We ran HSE06 on a Zn dopant on a W site (ZnW) in tungstic oxide [P2₁/c] (remark: a charge may not be stable; the host's gap is unsure; set by a bond between the host's own atoms, which hardly bind the guest) and found that its charge-state transition level (2+/+) referenced to the VBM is 0.01 eV and its charge-state transition level (2+/+) under the CBM is 3.16 eV.
We ran DD-RSH-CAM on a Be dopant on an Al site (BeAl) in Al₃YN₄ [Cm] (ordered-alloy cell, site 2a, N coordination number 4, mean interatomic distance to these N atoms 1.92 Å) (remark: this method missed its lab check) and found that its charge-state transition level (0/-) referenced to the VBM is 1.88 eV and its charge-state transition level (0/-) under the CBM is 2.38 eV.
When a Cd dopant on a Sn site (CdSn) in rutile stannic oxide [P4₂/mnm] (total magnetic moment 2 μB for q = 0 and 1 μB for q = -1) is calculated with DD-r2SCAN, the charge-state transition level (0/-) referenced to the VBM is 1.38 eV and the charge-state transition level (0/-) under the CBM is 2.61 eV.
When a Se dopant on an O site (SeO) in monoclinic gallia (O site, CN = 3 (Ga), d_avg = 1.91 Å, M = 1 μB (q = +1), 0 μB (q = 0)) is calculated with HSE06 (remark: one charge is never the lowest (negative U)), the charge-state transition level (+/0) referenced to the VBM is 1.44 eV and the charge-state transition level (+/0) under the CBM is 2.77 eV.
When Se-site Al in free-standing 1T-PtSe₂ single layer is calculated with HSE06 (remark: such values missed their lab check), the charge-state transition level (+/0) referenced to the VBM is 0.30 eV, the charge-state transition level (+/0) under the CBM is 1.67 eV, the ε(+1/0) − E_vac is -5.83 eV, the charge-state transition level (0/-) referenced to the VBM is 0.95 eV, the charge-state transition level (0/-) under the CBM is 1.03 eV and the ε(0/-1) − E_vac is -5.18 eV.
When a complex of a H interstitial defect and a Zr dopant on a Si site (Hᵢ–Zr_Si) in α-quartz silicon dioxide (total magnetic moment 0 μB for q = +1 and 1 μB for q = 0) is calculated with HSE06 (remark: one charge is never the lowest (negative U)), the charge-state transition level (+/0) referenced to the VBM is 5.61 eV and the charge-state transition level (+/0) under the CBM is 2.21 eV.
We ran DD-r2SCAN on a complex of a N vacancy defect and an O dopant on a N site (VN–ON) in wurtzite gallium(III) nitride [P6₃mc] (total spin moment of 0 μB in the +2 charge state and 1 μB in the +1 charge state, with a metastable structure in the +2 charge state) (remark: the pair isn't bound at some charges) and found that its charge-state transition level (2+/+) referenced to the VBM is 2.64 eV and its charge-state transition level (2+/+) under the CBM is 1.05 eV.
We ran HISS on a complex of a H interstitial defect and antisite Si on the C sublattice (Hᵢ–Si_C) in 4H-silicon carbide (at a hexagonal (h) C lattice site, total spin moment 1 μB in the 0 charge state and 0 μB in the -1 charge state, a metastable rather than ground state in the -1 charge state) (remark: one charge is never the lowest (negative U); this method missed its lab check) and found that its charge-state transition level (0/-) referenced to the VBM is 2.07 eV and its charge-state transition level (0/-) under the CBM is 1.61 eV.
When a Co dopant on a B site (CoB) in c-boron nitride (total magnetic moment 2 μB for q = 0 and 3 μB for q = -1) is calculated with r2SCAN (remark: this method missed its lab check), the charge-state transition level (0/-) referenced to the VBM is 1.95 eV and the charge-state transition level (0/-) under the CBM is 3.04 eV.
We ran r2SCAN with HSE06 band edges on an Al dopant on a La site (AlLa) in cubic lanthanum(III) oxide (24d Wyckoff site with 6 oxygen neighbors, average site–O distance 2.45 Å) (remark: r2SCAN misplaces the host's 4f levels; a charge may not be stable; the host's gap may be too narrow) and found that its charge-state transition level (-/2-) referenced to the VBM is 4.81 eV and its charge-state transition level (-/2-) under the CBM is 0.11 eV.
We ran DD-r2SCAN on a complex of a Cu interstitial defect and a Sc dopant on a Hf site (Cuᵢ–Sc_Hf) in monoclinic hafnium dioxide [P2₁/c] (total magnetic moment 0 μB for q = +2 and 1 μB for q = +1) and found that its charge-state transition level (2+/+) referenced to the VBM is 1.19 eV and its charge-state transition level (2+/+) under the CBM is 5.39 eV.
When a Mo interstitial defect (Moᵢ) in rhombohedral lanthanum aluminum oxide [R3̄c] is calculated with DD-RSH-CAM (remark: a lower state may be missing; less sure for a partly filled d or f shell; r2SCAN misplaces the host's 4f levels; the host's gap may be too wide; this method missed its lab check), the charge-state transition level (2+/+) referenced to the VBM is 3.88 eV, the charge-state transition level (2+/+) under the CBM is 2.54 eV, the charge-state transition level (+/0) referenced to the VBM is 4.80 eV, the charge-state transition level (+/0) under the CBM is 1.62 eV, the charge-state transition level (0/-) referenced to the VBM is 5.55 eV and the charge-state transition level (0/-) under the CBM is 0.87 eV.
When an Au dopant on an In site (AuIn) in w-indium(III) nitride is calculated with DD-RSH-CAM + a hydrogenic model with r2SCAN's band mass (remark: an unsure finite-size correction; spin-orbit coupling matters here, and is left out; less sure for a partly filled d or f shell; this method missed its lab check), the charge-state transition level (2+/+) referenced to the VBM is 0.66 eV, the charge-state transition level (2+/+) under the CBM is 0.02 eV, the charge-state transition level (+/0) referenced to the VBM is 0.68 eV and the charge-state transition level (+/0) under the CBM is 0.00 eV.
We ran r2SCAN+rVV10+SOC on interstitial H inside the layer in free-standing monolayer GaSe (remark: such values missed their lab check) and found that its charge-state transition level (+/-) referenced to the VBM is 1.32 eV, its charge-state transition level (+/-) under the CBM is 1.25 eV and its ε(+1/-1) − E_vac is -4.74 eV.
When a Sn dopant on a Si site (SnSi) in α-silicon nitride (Wyckoff position 6c, coordinated by 4 N at an average distance of 1.74 Å) is calculated with DD-RSH-CAM (remark: the carriers may be the host's own; a charge may not be stable), the charge-state transition level (2-/4-) referenced to the VBM is 6.71 eV and the charge-state transition level (2-/4-) under the CBM is 0.55 eV.
We ran HSE06 on r2SCAN geometries on an extra Co atom in amorphous Si4O5N2 (mean over cells' lowest sites) (remark: not checked against measurements; a learned potential made the glass) and found that its charge-state transition level (2+/+) referenced to the VBM is 1.64 eV.